Relaxed structures from a DFT study of N on O's site near the interface of amorphous SiO2 on amorphous InGaZnO4

They can include metastable forms and reference structures, such as a clean host or a free molecule. Learned potentials proposed many of the starting structures, and made any amorphous part.

A periodic cell (Ga20In20NO149Si35Zn20, charge +4, net moment 1 μB), relaxed in HSE06:
245
Lattice="11 0 0 0 11 0 0 0 26.3236" pbc="T T T"
Si 9.29 10.115 0.109
O 7.636 10.102 0.181
O 6.69 1.891 0.456
Zn 0.38 5.724 0.493
O 1.546 7.453 0.516
O 9.907 0.541 0.602
Zn 8.741 2.131 0.588
O 4.583 3.673 0.622
O 1.995 10.345 0.643
O 2.048 2.375 0.728
Ga 6.196 0.17 0.756
In 5.322 5.779 0.826
O 9.445 6.027 0.881
O 9.916 9.007 1.131
O 6.461 7.647 1.226
In 0.876 0.78 1.54
Ga 0.728 8.629 1.75
In 8.546 7.504 1.849
Zn 2.862 3.703 2.022
O 0.943 4.636 2.06
O 9.017 3.11 2.202
Zn 5.305 8.834 2.469
O 6.071 10.678 2.517
O 4.427 5.448 2.64
O 3.336 8.638 2.559
Ga 10.669 3.497 2.843
O 10.945 7.413 2.978
O 0.857 10.068 2.989
O 0.432 1.857 3.228
O 5.93 2.713 3.216
Zn 7.851 2.386 3.516
O 3.281 0.57 3.64
Zn 3.801 7.064 3.623
O 8.24 8.465 3.624
Ga 5.589 4.457 3.708
Zn 0.738 5.808 3.724
Ga 2.582 9.847 3.717
O 7.114 5.49 3.854
Zn 7.526 10.196 3.893
O 2.817 3.5 3.997
In 5.232 0.993 4.09
O 8.619 0.724 4.249
O 5.324 8.115 4.35
O 10.401 4.401 4.457
O 2.39 6.244 4.618
In 10.053 8.103 4.744
In 10.691 0.577 4.753
Ga 2.656 1.936 4.893
Zn 6.954 7.29 4.872
In 8.456 4.831 5.316
O 4.89 4.585 5.439
O 2.682 9.028 5.391
O 6.273 10.754 5.353
O 7.384 2.967 5.489
Ga 3.033 4.765 5.552
O 1.562 0.806 5.738
O 8.649 6.875 5.775
O 10.599 9.765 5.756
O 4.27 1.944 5.966
O 0.267 6.885 5.99
Zn 5.048 9.262 6.026
Ga 2.061 7.387 6.236
Zn 10.839 3.554 6.299
In 7.966 1.076 6.442
O 10.053 1.774 6.363
Ga 5.78 3.274 6.474
O 1.828 3.681 6.508
O 3.293 6.141 7.036
O 6.134 7.886 7.04
In 1.931 10.267 7.052
O 9.419 4.68 7.186
Ga 10.019 6.506 7.378
Zn 5.198 6.222 7.493
O 6.099 1.734 7.606
O 6.456 4.667 7.558
Zn 10.018 9.668 7.639
O 4.052 10.22 7.572
O 8.153 10.345 7.583
Ga 4.401 1.025 7.786
O 1.756 8.362 7.848
Ga 7.48 8.653 8.037
O 9.212 7.96 8.235
Ga 1.998 3.309 8.292
Zn 10.327 1.48 8.371
O 8.446 2.103 8.435
O 0.411 10.796 8.437
Ga 7.801 3.92 8.64
O 0.348 5.99 8.647
O 2.933 1.797 8.66
O 0.302 3.1 8.945
In 2.122 6.905 9.26
Ga 6.82 1.399 9.405
O 2.637 4.684 9.474
O 5.05 0.592 9.7
Ga 10.617 4.66 9.666
O 8.815 5.061 9.724
O 4.113 7.415 9.749
O 6.792 8.975 9.735
In 4.675 9.505 9.796
O 6.69 3.179 9.985
N 3.898 4.303 9.973
Zn 0.924 9.772 10.114
In 3.243 1.286 10.8
O 2.797 10.247 10.78
O 7.601 0.66 10.925
O 10.29 10.489 10.886
O 3.65 3.481 10.961
O 1.368 8.018 10.976
In 8.342 9.677 10.997
Ga 8.145 5.943 11.217
O 6.354 6.073 11.286
O 0.284 5.055 11.353
Ga 4.824 6.959 11.399
O 9.722 2.565 11.473
In 7.693 2.672 11.71
Zn 1.793 3.894 11.657
O 9.069 7.453 11.679
Ga 10.618 1.043 11.844
O 1.334 1.876 11.87
O 4.753 8.741 12.019
In 0.169 7.029 12.377
O 8.136 4.599 12.509
Zn 10.103 4.058 12.724
O 4.263 5.866 12.827
In 2.688 9.1 12.752
O 3.649 1.397 12.896
O 5.97 2.853 12.885
Zn 6.028 4.869 12.891
O 7.636 9.529 12.981
O 9.931 0.252 13.446
O 5.977 0.281 13.495
O 2.264 4.303 13.521
O 2.098 7.065 13.461
Ga 5.781 9.338 13.505
Si 5.093 1.641 13.577
Zn 8.582 7.958 13.624
O 10.455 8.575 13.692
O 1.364 10.406 13.706
Zn 7.948 0.311 13.772
O 10.322 5.7 13.799
Si 2.979 5.735 13.859
In 1.914 2.148 14.004
O 10.803 2.804 14.151
Si 10.847 10.066 14.155
O 6.457 7.726 14.307
O 4.109 9.468 14.464
O 8.156 2.129 14.564
O 6.397 5.156 14.914
O 4.88 2.18 15.061
Si 9.605 2.636 15.199
Si 9.75 5.602 15.283
O 8.519 6.697 15.347
O 3.469 5.714 15.421
Si 6.856 6.636 15.411
In 6.564 3.216 15.481
O 9.107 4.137 15.681
O 10.399 10.178 15.722
O 2.032 2.09 15.976
Si 4.12 9.84 16.057
O 10.933 5.893 16.29
O 5.5 10.673 16.298
O 9.948 1.675 16.434
O 2.826 10.649 16.537
O 7.993 10.976 16.59
Si 9.617 0.117 16.769
O 6.437 6.98 16.911
Si 3.529 5.201 16.964
O 4.275 8.525 16.95
O 4.584 3.93 17.056
Si 2.454 1.111 17.154
Si 6.57 0.304 17.297
O 6.336 1.983 17.359
O 2.042 4.858 17.498
Si 0.579 5.543 17.711
Si 5.179 7.51 17.799
O 3.776 1.587 18.002
Si 4.929 2.669 18.022
O 4.201 6.244 18.005
O 1.305 1.023 18.274
O 10.024 10.773 18.273
O 0.708 6.996 18.384
O 10.586 4.58 18.549
O 6.44 10.767 18.795
Si 10.979 0.77 19.139
O 5.825 8.204 19.117
O 10.075 2.099 19.36
O 5.372 3.169 19.474
O 2.685 8.136 19.697
Si 10.316 3.618 19.822
Si 1.243 7.418 19.825
Si 5.904 9.662 19.86
O 3.094 4.009 20.414
O 4.4 9.986 20.351
O 0.37 0.112 20.543
O 0.248 8.463 20.544
O 0.624 3.57 20.745
Si 4.66 3.891 20.731
O 9.073 4.172 20.734
O 1.4 6.079 20.703
O 5.202 5.401 20.921
Si 3.393 8.881 20.947
Si 1.778 4.586 21.136
O 6.795 9.743 21.193
Si 0.687 9.783 21.384
O 4.118 7.731 21.84
O 2.252 9.652 21.783
O 4.895 3.029 22.068
Si 5.016 6.432 22.147
Si 8.777 3.996 22.311
O 6.507 6.934 22.464
O 7.459 3.125 22.574
O 1.96 4.63 22.729
Si 6.798 10.386 22.698
O 6.098 0.842 22.76
O 10.88 9.835 22.759
O 8.923 8.06 22.947
Si 6.063 2.423 22.996
O 10.093 3.371 23.003
O 8.37 10.643 23.025
O 8.547 5.424 23.153
Si 7.854 6.922 23.297
O 4.367 5.59 23.405
Si 9.463 9.532 23.4
O 6.141 9.406 23.781
Si 2.918 5.041 23.931
O 5.716 2.776 24.549
Si 10.537 3.375 24.555
O 2.296 6.31 24.741
O 0.719 2.305 24.813
O 2.95 3.7 24.864
O 7.519 6.97 24.903
O 2.861 9.045 25.008
O 9.721 9.596 24.991
O 2.985 0.913 25.09
O 10.836 4.872 25.13
O 9.116 3.084 25.332
Si 2.233 2.345 25.419
In 8.639 5.194 25.537
In 6.093 8.504 25.556
Si 2.731 7.559 25.67
Si 3.136 10.45 25.819
Si 5.87 3.169 26.102
O 4.3 7.248 26.091
O 6.785 4.54 26.265
O 4.741 10.3 26.31

A periodic cell (Ga20In20NO149Si35Zn20, charge +6, net moment 1 μB), relaxed in HSE06:
245
Lattice="11 0 0 0 11 0 0 0 26.3236" pbc="T T T"
O 4.681 10.325 0.028
Si 9.289 10.215 0.09
O 7.634 10.157 0.207
O 6.661 1.958 0.526
Zn 0.346 5.814 0.487
O 1.537 7.491 0.505
O 9.869 0.64 0.639
Zn 8.718 2.228 0.624
Ga 6.169 0.217 0.714
O 4.553 3.736 0.673
O 1.912 10.355 0.692
O 2.014 2.421 0.784
In 5.274 5.838 0.836
O 9.413 6.121 0.889
O 9.938 9.098 1.093
O 6.372 7.746 1.218
In 0.81 0.862 1.579
In 8.474 7.657 1.71
Ga 0.782 8.761 1.705
Zn 2.839 3.773 2.038
O 0.939 4.738 2.08
O 9.019 3.301 2.198
Zn 5.196 8.944 2.443
O 6 10.775 2.501
O 3.225 8.752 2.642
O 4.349 5.582 2.66
Ga 10.675 3.613 2.877
O 0.022 7.553 2.985
O 0.753 10.199 3.037
O 0.398 1.97 3.279
O 5.842 2.852 3.266
Zn 7.753 2.61 3.415
O 8.193 8.579 3.521
Ga 5.492 4.6 3.743
Zn 0.783 5.934 3.679
Zn 3.73 7.171 3.668
Zn 7.572 10.355 3.716
O 3.2 0.659 3.792
O 7.05 5.606 3.794
Ga 2.451 9.959 3.79
O 2.803 3.61 4.035
O 8.562 0.964 4.127
In 5.166 1.088 4.051
O 5.263 8.245 4.378
O 10.46 4.472 4.545
In 10.026 8.29 4.644
O 2.341 6.376 4.732
Zn 6.938 7.411 4.737
In 10.599 0.781 4.815
Ga 2.599 2.081 4.998
In 8.505 4.978 5.143
O 6.332 10.872 5.274
O 7.366 3.182 5.511
O 4.842 4.769 5.487
O 2.367 9.189 5.47
Ga 2.985 4.871 5.59
O 8.622 7.003 5.71
O 9.986 10.026 5.696
O 1.415 1.008 5.848
O 4.277 2.102 6.005
Zn 5.106 9.394 6
O 0.192 7.223 6.052
In 7.84 1.126 6.203
Ga 1.986 7.562 6.33
Ga 5.753 3.441 6.479
Zn 10.788 3.565 6.512
O 9.798 1.819 6.635
O 1.856 3.741 6.561
O 9.283 4.838 7.142
O 3.201 6.322 7.16
O 6.077 8.076 7.151
In 1.963 10.482 7.16
Ga 9.925 6.731 7.33
O 4.053 10.39 7.347
O 6.199 1.827 7.549
Zn 9.95 9.914 7.62
Ga 4.485 1.116 7.749
O 6.311 4.802 7.691
Zn 5.126 6.448 7.742
O 7.907 10.684 7.891
O 1.829 8.557 8.095
Ga 7.424 8.793 8.117
O 9.159 8.218 8.191
Ga 2.053 3.376 8.37
Ga 7.922 4.249 8.368
O 0.354 10.897 8.486
O 0.228 6.269 8.614
Zn 10.254 1.57 8.711
O 2.986 1.806 8.695
O 0.2 3.28 8.701
Ga 7.032 0.884 9.099
O 8.094 2.548 9.119
In 2.265 6.766 9.176
O 5.24 0.414 9.579
O 2.39 4.721 9.557
Ga 10.704 4.848 9.585
O 8.837 5.178 9.678
O 4.387 7.212 9.696
O 5.615 3.364 9.918
O 6.896 8.873 9.881
Zn 1.095 9.397 9.881
In 4.8 9.358 9.938
N 4.755 3.961 10.499
O 2.931 10.087 10.717
O 7.883 0.463 10.783
In 3.265 1.128 10.775
O 9.861 1.668 10.809
O 3.856 3.217 11.044
O 1.637 7.768 11.04
O 10.565 9.901 10.981
In 8.572 9.324 11.074
In 7.909 2.519 11.284
O 0.271 4.968 11.34
Ga 8.293 5.767 11.328
Zn 2.133 4.25 11.439
Ga 4.969 6.744 11.421
O 6.526 5.876 11.602
Ga 10.926 0.51 11.822
O 1.395 1.652 11.81
O 9.162 7.298 11.771
O 4.846 8.535 12.033
O 8.524 4.175 12.256
In 0.262 6.957 12.415
O 6.163 2.652 12.475
In 2.769 8.92 12.748
O 3.782 1.271 12.844
Zn 10.398 3.967 12.764
O 4.276 5.689 12.825
Zn 5.989 4.579 13.011
O 7.722 9.39 12.996
O 9.995 0.059 13.398
O 6.082 0.171 13.412
Si 5.28 1.582 13.392
O 2.237 4.235 13.402
Ga 5.863 9.218 13.515
O 2.144 6.96 13.561
O 1.393 10.248 13.613
Zn 8.025 0.205 13.753
O 10.302 5.626 13.799
Zn 8.645 7.851 13.764
O 10.518 8.407 13.789
In 2.033 2.08 13.872
Si 3.004 5.614 13.888
O 10.842 2.624 14.038
Si 10.911 9.912 14.187
O 6.539 7.639 14.384
O 4.18 9.374 14.427
O 8.215 1.996 14.548
O 5.111 2.354 14.775
O 6.532 5.027 14.883
Si 9.67 2.498 15.137
Si 9.806 5.488 15.31
O 3.501 5.524 15.425
O 8.579 6.576 15.446
Si 6.914 6.513 15.458
In 6.753 3.128 15.63
O 9.171 3.997 15.642
O 10.456 10.077 15.734
O 2.169 1.993 15.843
Si 4.182 9.769 16.023
O 5.531 10.674 16.218
O 0.031 5.726 16.267
O 10.04 1.568 16.379
O 2.864 10.547 16.49
O 8.039 10.908 16.579
Si 9.668 0.03 16.771
O 4.41 8.464 16.91
Si 3.554 5.086 16.998
O 6.453 6.78 16.954
Si 2.494 1.031 17.073
O 4.64 3.841 17.084
Si 6.604 0.216 17.274
O 6.368 1.906 17.377
O 2.075 4.732 17.539
Si 0.618 5.44 17.735
Si 5.215 7.411 17.816
O 3.808 1.487 17.947
O 4.182 6.186 17.998
O 1.305 1.003 18.15
Si 4.943 2.58 18.062
O 10.062 10.714 18.277
O 0.722 6.917 18.354
O 10.59 4.515 18.565
O 6.436 10.658 18.749
Si 0.032 0.738 19.102
O 5.852 8.111 19.131
O 10.104 2.046 19.343
O 5.347 3.067 19.524
O 2.672 8.059 19.678
Si 10.319 3.558 19.847
Si 1.217 7.368 19.808
Si 5.894 9.587 19.851
O 4.38 9.91 20.297
O 3.091 4.021 20.413
O 0.489 0.089 20.483
O 0.233 8.444 20.496
O 9.065 4.112 20.744
O 1.333 6.037 20.706
O 0.627 3.511 20.768
Si 4.646 3.855 20.759
O 5.242 5.348 20.938
Si 3.381 8.811 20.924
Si 1.761 4.558 21.146
O 6.762 9.742 21.19
Si 0.7 9.751 21.346
O 4.116 7.675 21.819
O 2.25 9.569 21.78
O 4.845 3.023 22.119
Si 5.027 6.396 22.149
Si 8.756 4.007 22.328
O 6.499 6.947 22.477
O 7.419 3.169 22.617
O 1.96 4.604 22.736
O 10.86 9.859 22.698
Si 6.776 10.413 22.683
O 6.079 0.866 22.774
Si 6.035 2.442 23.036
O 10.071 3.391 23.031
O 8.913 8.099 22.985
O 8.349 10.678 22.982
O 8.547 5.454 23.153
Si 7.85 6.948 23.305
O 4.367 5.576 23.42
Si 9.454 9.588 23.374
O 6.115 9.448 23.779
Si 2.905 5.051 23.933
O 5.686 2.781 24.599
Si 10.501 3.417 24.583
O 2.266 6.344 24.699
O 0.673 2.345 24.878
O 2.917 3.737 24.914
O 7.496 7.004 24.915
O 2.808 9.091 25.02
O 9.726 9.743 24.963
O 2.923 0.945 25.159
O 10.801 4.913 25.16
O 9.067 3.139 25.347
Si 2.189 2.39 25.466
In 6.019 8.517 25.516
In 8.61 5.24 25.555
Si 2.69 7.585 25.635
Si 3.072 10.475 25.857
Si 5.836 3.223 26.139
O 4.259 7.28 26.064
O 6.745 4.598 26.294

A periodic cell (Ga20In20O150Si35Zn20), relaxed in r2SCAN:
245
Lattice="11 0 0 0 11 0 0 0 26.3236" pbc="T T T"
Si 9.347 10.172 0.141
O 7.692 10.159 0.208
O 1.505 7.502 0.443
O 6.749 1.908 0.473
Zn 0.444 5.795 0.458
O 9.947 0.62 0.611
O 4.604 3.619 0.601
Zn 8.767 2.179 0.653
Ga 6.217 0.185 0.787
O 2.006 2.544 0.797
O 2.026 10.471 0.758
In 5.305 5.776 0.854
O 9.554 6.008 0.923
O 10.013 9.068 1.134
O 6.56 7.602 1.198
In 0.873 0.91 1.646
In 8.678 7.526 1.898
Ga 0.844 8.689 1.893
Zn 2.783 3.886 2.123
O 0.924 4.816 2.122
O 8.95 3.34 2.173
O 6.029 10.707 2.544
O 4.172 5.485 2.618
Zn 5.806 8.711 2.629
O 2.558 8.62 2.734
Ga 10.603 3.694 2.864
O 10.764 7.535 3.056
O 5.76 2.841 3.222
O 0.583 10.316 3.169
O 0.378 2.078 3.268
Zn 7.679 2.623 3.413
Zn 3.571 7.178 3.496
O 7.971 8.524 3.618
O 3.144 0.666 3.675
Ga 5.391 4.581 3.747
Zn 0.668 5.982 3.784
O 6.922 5.634 3.891
Ga 2.31 10.021 3.917
Zn 7.609 10.368 3.853
In 5.138 1.043 4.067
O 8.522 0.997 4.081
O 2.745 3.624 4.083
O 5.069 8.192 4.327
O 10.386 4.554 4.535
In 10.572 0.728 4.718
O 2.268 6.404 4.755
In 9.844 8.284 4.798
Ga 2.555 2.065 4.992
Zn 6.734 7.331 5.025
In 8.402 4.938 5.237
O 6.29 10.817 5.336
O 7.293 3.127 5.477
O 4.778 4.741 5.517
Ga 2.922 4.902 5.632
O 2.485 9.213 5.576
O 1.434 0.852 5.743
O 8.541 6.959 5.836
O 9.738 10.079 5.753
O 4.225 2.004 5.977
Zn 4.959 9.367 5.968
O 0.132 7.252 6.138
In 7.859 1.122 6.287
O 9.876 1.897 6.384
Ga 1.949 7.585 6.386
Ga 5.707 3.42 6.495
Zn 10.781 3.644 6.458
O 1.811 3.708 6.561
O 6.051 7.956 6.981
O 9.248 4.782 7.213
O 3.125 6.273 7.181
In 1.988 10.528 7.278
Ga 9.856 6.662 7.422
O 6.161 1.859 7.545
O 4.117 10.281 7.518
O 6.325 4.776 7.689
Zn 9.842 9.876 7.694
Ga 4.492 1.095 7.782
Zn 5.069 6.37 7.823
O 7.812 10.659 7.962
O 1.769 8.55 8.139
Ga 7.312 8.773 8.064
O 9.066 8.169 8.262
Zn 10.231 1.579 8.393
Ga 2.064 3.34 8.38
O 0.267 10.928 8.417
Ga 7.832 4.036 8.504
O 2.876 1.686 8.593
O 8.424 2.264 8.71
O 0.236 3.205 8.736
O 0.161 6.164 8.694
Ga 7.014 1.028 9.236
In 2.165 6.713 9.234
O 5.173 0.534 9.598
O 2.495 4.625 9.611
O 4.273 7.21 9.613
Ga 10.65 4.697 9.657
In 4.643 9.436 9.701
O 8.801 4.952 9.802
O 6.721 8.82 9.808
O 5.025 3.577 9.919
Zn 1.018 9.524 9.937
O 6.454 3.095 9.961
O 2.844 10.175 10.697
In 3.337 1.212 10.77
O 7.693 0.539 10.948
In 8.476 9.449 10.894
O 10.461 10.25 10.876
O 4.32 3.117 11.046
O 1.544 7.866 11.024
Ga 8.199 5.815 11.311
O 6.401 5.908 11.302
Ga 4.913 6.887 11.336
O 9.804 2.411 11.418
Zn 2.137 3.987 11.415
O 0.328 4.962 11.358
In 7.752 2.565 11.6
Ga 10.774 0.897 11.683
O 9.147 7.319 11.708
O 1.447 1.862 11.759
O 4.785 8.637 11.982
In 0.251 6.907 12.37
O 8.199 4.414 12.537
Zn 10.239 3.899 12.644
In 2.71 9.006 12.675
Zn 5.986 4.711 12.85
O 4.317 5.823 12.807
O 3.716 1.25 12.941
O 7.697 9.392 12.894
O 6.113 2.726 13.01
O 10.04 0.182 13.347
Zn 8.049 0.243 13.426
O 2.381 4.2 13.368
Ga 5.842 9.242 13.439
O 6.059 0.162 13.477
O 2.111 6.957 13.543
Si 5.153 1.503 13.618
Zn 8.664 7.894 13.625
O 10.536 8.49 13.693
O 1.453 10.361 13.724
Si 3.027 5.641 13.82
O 10.353 5.565 13.777
In 1.959 2.06 13.9
Si 10.919 10.005 14.102
O 10.896 2.74 14.154
O 6.508 7.655 14.3
O 4.181 9.387 14.44
O 8.277 1.925 14.527
O 6.399 5.073 14.883
O 4.97 2.031 15.119
Si 9.68 2.506 15.16
Si 9.767 5.465 15.245
In 6.707 3.1 15.336
O 8.553 6.576 15.348
O 3.499 5.576 15.397
Si 6.884 6.541 15.378
O 9.11 3.999 15.648
O 10.445 10.115 15.672
O 2.143 2.079 15.914
Si 4.186 9.776 16.014
O 10.947 5.75 16.272
O 5.579 10.573 16.307
O 10.039 1.601 16.442
O 2.902 10.611 16.5
Si 9.693 0.038 16.747
O 8.075 10.883 16.667
Si 3.572 5.108 16.946
O 6.46 6.899 16.887
O 4.287 8.462 16.935
Si 2.553 1.092 17.085
O 4.64 3.868 17.055
Si 6.636 0.239 17.296
O 6.432 1.912 17.363
O 2.083 4.779 17.506
Si 0.615 5.452 17.689
Si 5.202 7.441 17.765
O 3.867 1.526 17.978
Si 5.028 2.607 17.99
O 4.218 6.18 17.988
O 1.402 1.019 18.222
O 10.168 10.675 18.239
O 0.721 6.927 18.342
O 10.639 4.496 18.557
O 6.469 10.716 18.804
Si 0.095 0.704 19.089
O 5.847 8.138 19.093
O 10.158 2.005 19.35
O 5.44 3.118 19.46
O 2.702 8.072 19.662
Si 10.385 3.523 19.826
Si 1.253 7.361 19.785
Si 5.927 9.597 19.842
O 4.415 9.924 20.321
O 3.16 4.02 20.36
O 0.511 0.053 20.493
O 0.267 8.415 20.514
O 0.702 3.493 20.746
Si 4.724 3.86 20.705
O 9.123 4.059 20.709
O 1.39 6.021 20.665
O 5.305 5.356 20.918
Si 3.426 8.802 20.919
Si 1.838 4.548 21.115
O 6.818 9.668 21.174
Si 0.731 9.726 21.369
O 4.17 7.658 21.789
O 2.288 9.543 21.785
O 4.909 3 22.051
Si 5.105 6.394 22.147
Si 8.815 3.969 22.302
O 6.578 6.945 22.443
O 7.473 3.125 22.574
O 6.131 0.82 22.654
O 2.054 4.622 22.696
O 10.911 9.844 22.726
Si 6.829 10.358 22.669
O 8.985 8.08 22.93
Si 6.083 2.389 22.985
O 10.123 3.341 23.006
O 8.629 5.439 23.02
O 8.406 10.65 22.963
Si 7.939 6.909 23.28
O 4.443 5.573 23.403
Si 9.497 9.555 23.406
O 6.178 9.403 23.764
Si 2.95 5.124 23.927
O 5.717 2.673 24.535
Si 10.576 3.406 24.567
O 2.318 6.475 24.573
O 0.778 2.357 24.813
O 2.941 3.839 24.924
O 7.621 6.951 24.874
O 2.814 9.178 25.047
O 9.754 9.682 24.986
O 10.895 4.916 25.085
O 3.009 1.035 25.182
O 9.172 3.096 25.356
Si 2.257 2.465 25.505
In 8.664 5.203 25.629
Si 2.708 7.65 25.64
In 6.115 8.504 25.585
Si 3.142 10.554 25.901
Si 5.889 3.147 26.086
O 4.254 7.307 26.099
O 6.781 4.527 26.154
O 4.752 10.382 26.302
